Computed values

| Compound | Space group | System | Functional | Remark | Surface energy per unit area [J m-2] | observed |
|---|---|---|---|---|---|---|
| WN | P63mc | (10-10) surface, 5.1 Å film | PET-OMat-S (machine-learned potential) | - | 0.9 | - |
| fcc Pt | - | (110) facet, t_film = 4.2 Å | MEAM (force field) | - | 2.1 | Pt (Fm-3m): mean surface energy = 2.28 J/m² (at the melting point) |
| AlB2-type ScB2 | - | (11-20) facet, t_film = 10.9 Å | DFT (PBEsol) | - | 3.2 | - |
| NbAs2 | I4/mmm | (110) surface, 4.8 Å film | DFT (PBEsol) | - | 1.1 | - |
| CuPt-ordered GaAlAs2 | R3m | (11-20) surface, 8.0 Å film | DFT (PBE) | doubtful: it includes the strain energy of another functional's geometry | 0.6 | - |
| cubic CuInAl | F-43m | (110) facet, t_film = 8.6 Å | PET-OMAD-S (machine-learned potential) | - | 1.0 | - |
| cubic SrSi2 | - | (001) facet, t_film = 4.9 Å | PET-OMAD-S (machine-learned potential) | - | 0.8 | - |
| hexagonal ZnTe | P6422 | (10-10) facet, t_film = 13.5 Å | PBE+D3(BJ) | doubtful: it includes the strain energy of another functional's geometry | 0.5 | ZnTe (F-43m): surface energy = 0.56 J/m² ((110) face, fracture energy, fracture experiments) |
| hcp Au | - | (10-10) facet, t_film = 5.0 Å | EAM (force field) | - | 1.2 | Au (Fm-3m): mean surface energy = 1.4 J/m² (solid-vapor) |
| orthorhombic ordered W0.5Mo1.5N | Imm2 | (100) facet, t_film = 8.4 Å | PET-OMAD-S (machine-learned potential) | - | 2.0 | - |
| hexagonal CoAgCu2 | P-6m2 | (11-20) facet, t_film = 3.9 Å | MACE-MPA-0 (machine-learned potential) | - | 1.3 | - |
| trigonal CuInTe2 | P3m1 | (11-20) facet, t_film = 4.4 Å | DFT (PBE) | - | 0.2 | - |
| LiGaGe-type LiZnSb | - | (10-10) facet, t_film = 11.6 Å | DFT (PBE) | - | 0.7 | - |
| gamma-LiFeO2 | - | (001) facet, t_film = 8.4 Å | PET-OMat-S (machine-learned potential) | not the ground state | 0.8 | - |
| rhombohedral Sr2OS | R-3m | (11-20) facet, t_film = 3.9 Å | SevenNet-0 (machine-learned potential) | - | 0.5 | - |
| hexagonal HfMoN2 | P-6m2 | (11-20) facet, t_film = 7.3 Å | r2SCAN meta-GGA | doubtful: it includes the strain energy of another functional's geometry | 1.4 | - |